| Compound | Symmetry | Theory | Result |
|---|---|---|---|
| CsCl-type NpAs | Pm-3m, No. 221 | r2SCAN | wavelength of the reflectance dip 390 nm; reflectivity at the dip 39 % |
| Bi2GaSe4Cl | C2/m, No. 12 | r2SCAN+rVV10 | average Bader volume of Bi 23.2 Å³; average Bader volume of Ga 12.4 Å³; average Bader volume of Se 28.5 Å³; average Bader volume of Cl 28.4 Å³ |
| Mg2Pd3As2 | C2/m, No. 12 | r2SCAN | absolute value of eQV_zz/h at the arsenic nucleus 39.6 MHz; highest As NQR frequency 22.8 MHz |
| TmPtGa | Pnma | r2SCAN | CIELAB lightness 74; redness (a*) 1; CIELAB b* 6; C* value in CIELAB color space 6 |
| WFe4Ir | F-43m | r2SCAN | bare Drude plasma energy 3.38 eV; energy of the lowest plasmon mode 18.23 eV; αs (opaque sample) 37 %; T_vis of a 10 nm film 12 %; avg. Im ε_inter for λ from 800 to 2500 nm 57 |
| Rb5AuO | C2/c, No. 15 | r2SCAN | average Bader volume of Rb 45.2 Å³; average Bader volume of Au 63.4 Å³; average Bader volume of O 23.1 Å³ |
| La2Mg4IrAu | Amm2, No. 38 | r2SCAN | average Bader volume of La 26.3 Å³; average Bader volume of Mg 12.4 Å³; average Bader volume of Ir 45.9 Å³; average Bader volume of Au 42.3 Å³ |
| MgRhPtIn | F-43m, No. 216 | r2SCAN | CIELAB lightness 74; redness (a*) 8; CIELAB b* 2; C* value in CIELAB color space 8 |
| V3SiC | Pnma, No. 62 | r2SCAN | cell volume per atom 11 A^3/atom |
| ScNb2Ru3 | P4/mmm, No. 123 | r2SCAN | imaginary part of the interband dielectric function at 0.5 eV 56; imaginary part of the interband dielectric function at 0.75 eV 49; imaginary part of the interband dielectric function at 1 eV 37; imaginary part of the interband dielectric function at 1.25 eV 30; imaginary part of the interband dielectric function at 1.5 eV 27; imaginary part of the interband dielectric function at 2 eV 29 |
| Ni2IrCu | Cmmm, No. 65 | r2SCAN | absolute value of eQV_zz/h at the copper nucleus 5.64 MHz; highest Cu NQR frequency 2.99 MHz |
| CrNb3Se6 | P6322 | r2SCAN | minimum Cr–Se interatomic distance 2.55 Å; minimum Nb–Se interatomic distance 2.60 Å |